{"compound": "CH3N(CH2)CH2C(CH2)O(ads) → CH2N(CH2)CH2C(CH2)O(ads) + H(ads) on the Cu(111) surface", "method": "rev-vdW-DF2", "C-H bond length in the transition state (breaking bond) [angstrom]": 1.80, "magnitude of the TS imaginary frequency with the slab atoms held fixed [cm⁻¹]": 657, "Q_ads^TS (Bader, net) [e]": -0.65, "zero-point energy correction to the forward activation energy [eV]": -0.19}
{"compound": "the gas-phase dissociation Ni(CO)(PF3) → Ni(CO) + PF3", "method": "r²SCAN-D4//ωB97X-D3(BJ)", "remark": "not checked against measurements", "BDE(0 K) [eV]": 1.91}
{"compound": "otherwise H-covered Si(110)", "system": "reaction SiH2Cl2(g) → SiHCl2* + H* (dissociative adsorption; SiHCl2 goes to the Ge atom and H to the Si atom) at two bonded surface atoms (bare Si and bare Ge), 1.25 nm² cell", "method": "r²SCAN+rVV10", "remark": "not checked against measurements", "adsorption energy prior to reaction, negative for binding [eV]": -0.40, "energy of the product relative to the separated reactants [eV]": -2.17}
{"compound": "bare Si(100), with buckled dimers (p(2×2))", "system": "N atom (bonded to 3 Si, and to Si of the surface) of intact adsorbed trisilylamine, coverage 0.85 per nm²", "method": "HSE06 ΔSCF on r²SCAN+rVV10 geometries", "remark": "its lab check passed, but had no case like this; at best metastable, as a reacted form is lower", "N 1s core ionization energy (relative to the vacuum level of the surface with no adsorbate, calibrated using one experimental peak) [eV]": 404.22}
{"compound": "gaseous Bi2I6 in the saturated vapor over solid BiI3", "system": "layered structure, space group R-3, 2 formula units per primitive cell", "method": "r²SCAN-D4//rev-vdW-DF2", "remark": "the same calculation in rev-vdW-DF2 missed its lab check on differences between like compounds; melting and decomposition are ignored", "mole fraction x at the 1 Torr vapor-pressure temperature": 1.2e-05}
{"compound": "monoclinic Nb6C5", "system": "r2SCAN structure, axes c < a < b", "method": "r²SCAN + Boltzmann transport with a constant relaxation time", "remark": "this method missed its lab check on Hall coefficients for a constant mean free path", "orientationally averaged weak-field ordinary Hall coefficient at 295 K [×10⁻¹⁰ m³/C]": -1.77}
{"compound": "gas-phase dissociative ionization e⁻ + Mo(cod)(CO)2 → Mo(cod)(CO)⁺ + CO + 2 e⁻", "system": "cod: 1,5-cyclooctadiene", "method": "ωB97M-V//ωB97X-D3(BJ)", "remark": "not checked against measurements; far from the other functionals", "minimum energy thermochemically required for the reaction at 0 K [eV]": 7.50}
{"compound": "a-InGaZnO4", "system": "In atom (bonded to 5 O and 1 H; to 6 O without the defect; 2.09 Å from the defect) at an O vacancy holding one H (charge -1; as H on metal; the missing O was bonded to 3 In and 1 Ga; nearest metals Ga at 2.0 Å, Ga at 2.2 Å, In at 2.3 Å, In at 2.3 Å and In at 2.9 Å)", "method": "r²SCAN", "remark": "not checked against measurements; a learned potential made the glass; metals trap two of the electrons, and in HSE06 such forms are almost never as stable as charge +1; includes a lasting rearrangement of the glass; without the cell's charged background, about 0.2 eV higher per unit of positive charge; with the core hole its sign may differ", "initial-state In 1s core-level shift (CLS) from the mean In binding energy in the defect-free film [eV]": -0.21, "In 1s binding energy shift in the initial-state approximation, relative to the same atom without the defect [eV]": 0.10}
{"compound": "an isolated pair of neutral Na and Ge atoms", "system": "lowest electronic state found, relative to the separate atoms", "method": "scalar-relativistic Hartree-Fock", "remark": "not checked against measurements", "pair potential V(r) at r = 1.6 Å [eV]": 6.703, "pair potential V(r) at r = 1.8 Å [eV]": 3.222, "pair potential V(r) at r = 2 Å [eV]": 1.160, "pair potential V(r) at r = 2.2 Å [eV]": 0.008, "pair potential V(r) at r = 2.4 Å [eV]": -0.577}
{"compound": "In-Ga-Zn oxide (amorphous, 2:1:1 metal atomic ratio)", "system": "O atom (neighbours In at 2.08 Å (which has 6 O), In at 2.15 Å (4 O), In at 2.15 Å (5 O), In at 2.57 Å (5 O); 3.49 Å from the defect) at an O vacancy (charge 0; the missing O was bonded to 4 In; nearest metals In at 1.9 Å, In at 2.2 Å, In at 2.6 Å, In at 2.7 Å and Zn at 3.2 Å)", "method": "r²SCAN", "remark": "such values missed their lab check; a learned potential made the glass", "nuclear quadrupole coupling constant C_Q of ¹⁷O [MHz]": -2.64, "electric-field-gradient (EFG) asymmetry η": 0.35}
{"compound": "Si (Fd-3m) with Sb on 0.781% of the Si sites (3.9×10²⁰ cm⁻³)", "system": "periodic array of neutral dopants, at the undoped r2SCAN lattice, no spin-orbit coupling", "method": "LAK on r²SCAN geometries", "remark": "not checked against measurements", "number of free electrons per dopant atom": 1}
{"compound": "aniline adsorbed on hydroxylated β-Ga2O3(010), with 5.8 terminal OH and 5.8 bridging OH per nm²", "system": "coverage 0.73 per nm², intact", "method": "r²SCAN+rVV10", "Bader charge on the adsorbate (net, positive for electron loss) [e]": 0.11, "vacuum energy level shift on adsorption [eV]": -0.42}
{"compound": "lone tungsten atom on a free-standing one-layer 1H-WS2 membrane with a top-side S vacancy dimer", "system": "at the transition state for passing through", "method": "r²SCAN+rVV10", "out-of-plane position relative to the sheet centre plane [angstrom]": 0.39, "net atomic charge of W from Bader analysis [e]": 0.87, "local magnetic moment on the W atom from Hirshfeld partitioning [Bohr magnetons]": 0.06, "spin moment of the whole cell (N↑ − N↓) [Bohr magnetons]": 0, "nearest-neighbor W–S distance [angstrom]": 2.38, "d_min(W-W) [angstrom]": 2.43}
{"compound": "reaction CuCl* + H* → Cu* + HCl* on Al-terminated θ-CuAl2(001)", "method": "harmonic transition-state theory on r²SCAN+rVV10//rev-vdW-DF2", "remark": "the same calculation in rev-vdW-DF2 missed its lab check on barriers; the surface itself rearranges", "log10 of the reverse rate constant in s⁻¹ at 300 °C, per site at unit coverages": 10.6}
{"compound": "[Co(NH3)6]²⁺ complex in water", "system": "octahedral, quartet", "method": "B3LYP-D4/C-PCM with no outer waters", "r(Co–NH₃) [angstrom]": 2.204}
{"compound": "In-Ga-Zn oxide (amorphous, 2:2:1 metal atomic ratio)", "system": "In atom (bonded to 6 O; to 5 O without the defect; 3.05 Å from the defect) at interstitial H (charge -1; as a hydroxyl; nearest metals In at 2.6 Å, In at 2.8 Å, In at 2.9 Å, Ga at 3.0 Å and In at 3.1 Å)", "method": "LAK on r²SCAN geometries", "remark": "such values missed their lab check, which had only other elements; a learned potential made the glass; the structure isn't a minimum in HSE06; metals trap two of the electrons, and in HSE06 such forms are almost never as stable as charge +1; includes a lasting rearrangement of the glass", "nuclear quadrupole interaction constant C_Q(¹¹⁵In) [MHz]": -318}